Simulation summary

With rev-vdW-DF2, we obtain for the (110) surface plane of cubic W [Im-3m] (13.4 Å thick film) a DOS within ~0.2 eV of E_F of 0.617 states/eV per atom. With PBEsol, we obtain for FeB-type HfSi a DOS within ~0.2 eV of E_F of 0.225 states/eV per atom. With PBE, we obtain for the (100) surface of PtPdSi2 [Pmn21] (7.1 Å film) a DOS within ~0.2 eV of E_F of 0.382 states/eV per atom. Calculations on the (101) surface plane of tetragonal Co2B [I4/mcm] (6.4 Å thick film) with PBEsol yield a DOS within ~0.2 eV of E_F of 1.227 states/eV per atom, a near-E_F spin polarization of -60.92 % and a highest spin moment of any atom of 1.290 μB. With PW91, we obtain for rhombohedral Sb [R-3m] (remark: doubtful) a DOS within ~0.2 eV of E_F of 0.061 states/eV per atom. With PBE, we obtain for a two-dimensional (2D) nanosheet of trigonal VS2 [P-3m1] (1 layer thick) a DOS within ~0.2 eV of E_F of 0.783 states/eV per atom. With BLYP, we obtain for the (110) surface plane of tetragonal MnFe [P4/mmm] (8.6 Å thick film) (remark: doubtful) a DOS within ~0.2 eV of E_F of 1.847 states/eV per atom. Calculations on the (100) surface plane of orthorhombic IrNiGe2 [Pmn21] (5.4 Å thick film) with r2SCAN yield a DOS within ~0.2 eV of E_F of 0.471 states/eV per atom. Calculations on the (110) surface plane of tetragonal NiCuAl2 [P4/mmm] (8.2 Å thick film) with LDA yield a DOS within ~0.2 eV of E_F of 0.422 states/eV per atom. Calculations on the (001) surface plane of monoclinic TiAl [C2/m] (17.3 Å thick film) with optB86b-vdW yield a DOS within ~0.2 eV of E_F of 0.818 states/eV per atom. Calculations on Au [Im-3m] with revPBE yield a DOS within ~0.2 eV of E_F of 0.287 states/eV per atom and a ⟨v_F⟩ of 14.04 10⁵ m/s. Calculations on the (100) surface plane of orthorhombic TaV [Cmmm] (9.6 Å thick film) with LDA yield a DOS within ~0.2 eV of E_F of 1.119 states/eV per atom. With RPBE, we obtain for a (100) film of NbMo (about 8 Å thick, with W for the outermost Mo) (remark: doubtful) a DOS within ~0.2 eV of E_F of 1.125 states/eV per atom. With rev-vdW-DF2, we obtain for the (100) surface of HfTiN2 [P4/nmm] (7.8 Å film) a DOS within ~0.2 eV of E_F of 0.531 states/eV per atom. With LDA, we obtain for the (111) surface plane of L12 Fe3Ge (8.4 Å thick film) a DOS within ~0.2 eV of E_F of 0.783 states/eV per atom, a near-E_F spin polarization of -40.22 % and a highest spin moment of any atom of 2.510 μB. With PBE+D3(BJ), we obtain for a sheet of ReSTe [R3m] (1 layer) a DOS within ~0.2 eV of E_F of 0.749 states/eV per atom. With PBE, we obtain for the (110) surface plane of tetragonal FeCo2Ni2 [I4/mmm] (5.3 Å thick film) a DOS within ~0.2 eV of E_F of 1.412 states/eV per atom, a near-E_F spin polarization of -76.68 % and a highest spin moment of any atom of 2.912 μB. With RPBE, we obtain for the (110) surface plane of tetragonal NiRu [P4/mmm] (9.0 Å thick film) a DOS within ~0.2 eV of E_F of 1.524 states/eV per atom. Calculations on the (10-10) surface plane of hcp Ru (14.0 Å thick film) with PW91 yield a DOS within ~0.2 eV of E_F of 1.178 states/eV per atom. Calculations on the (11-20) surface plane of trigonal CoAgAl [P3m1] (7.0 Å thick film) with r2SCAN yield a DOS within ~0.2 eV of E_F of 0.378 states/eV per atom, a near-E_F spin polarization of -35.74 % and a highest spin moment of any atom of 1.884 μB. With PBE, we obtain for the (010) surface plane of orthorhombic Ta5WC6 [Cmmm] (6.7 Å thick film) a DOS within ~0.2 eV of E_F of 0.433 states/eV per atom. Calculations on the (11-20) surface of PtCoO2 [R-3m] (5.6 Å film) with PBEsol yield a DOS within ~0.2 eV of E_F of 0.606 states/eV per atom. With PBEsol, we obtain for the (001) surface plane of orthorhombic CaBi2 [Cmcm] (4.5 Å thick film) a DOS within ~0.2 eV of E_F of 0.823 states/eV per atom. Calculations on the (11-20) surface plane of rhombohedral CuNiSeTe [R3m] (7.3 Å thick film) with BLYP yield a DOS within ~0.2 eV of E_F of 0.530 states/eV per atom.